zircon-type HfO4Si, chlorine diffusing interstitially, singly negative | CCSD(T) embedded in RPA+ (remark: In r2SCAN a form with the displaced host atom further from the guest, or the host further rearranged, lies up to 0.6 eV below the lowest compact form; this method missed its lab check) | activation energy for migration along [0 0 1]: 0.07 eV
rhombohedral B4C [R-3m], neutral point defect V_B, Wyckoff site 18h, x = 0.17, y = 0.83, z = 0.14, boron-rich growth | r²SCAN | unrelaxed formation energy E_f: 5.43 eV | net moment change: 1 μ_B
La4O8Si [Pnma], point defect As_Si | r2SCAN with HSE06 band edges | transition level (+1/-1) above Ev: 3.11 eV | transition level (+1/-1) below Ec: 2.59 eV | transition level (-1/-3) above Ev: 4.28 eV | transition level (-1/-3) below Ec: 1.42 eV
Sr2NF [Fd-3m], F and N on each other's sites, charge: 0 | r²SCAN | site-exchange energy for two neighboring atoms: 0.80 eV
FeB-type CuY | r²SCAN | V/N: 21.5 Å^3/atom
Ba3F3N [P2_1/m], point defect S_F, atomic position 2e: 0.65, 0.25, 0.61 | r2SCAN with HSE06 band edges (remark: further charges may be stable) | number of unpaired electrons (q = 0): 1 | number of unpaired electrons (q = -1): 0.00
C12H24Br2FeN24O6 [P-1], (101) surface, ending in H over HBr (out of HNBr), C, CH, 2 N (out of HN2), 3 N (out of 4 N) and N, from the bulk band edges | r2SCAN+rVV10 | ionization potential (IP): 5.04 eV
brownmillerite-type In2O5Sr2, point defect F_O, on the 8c site with fractional coordinates (0.02, 0.74, 0.24) | HSE | donor level (+1/0) above Ev: 2.28 eV | donor ionization energy (+1/0): 0.03 eV
RuSi0.5Zr0.5 [Pm-3m], random substitutional alloy | r²SCAN | V/N: 14.8 Å^3/atom
Ru2Si3(100) surface [Pbcn], Si termination above 2 Ru, from the bulk band edges | HSE | ionization potential (IP): 5.09 eV
NbHTeS [R3m] | r2SCAN+rVV10 | lattice strain on going from bulk to free-standing monolayer: 0.0 % | d_interlayer (bulk): 6.73 angstrom | shortest distance between atoms in adjacent layers: 3.75 angstrom
InSe3Y [P3m1] | r2SCAN+rVV10 | energy cost of exfoliation per unit area (ΔE_exf): 23.5 meV/Å² | per-atom exfoliation energy: 70 meV atom⁻¹ | exfoliation energy for a more favorable stacking order: 23.9 meV/Å² | work function difference ΔΦ between the two faces of the monolayer: 2.00 eV | vertical distance between the top and bottom atoms of a layer: 6.77 angstrom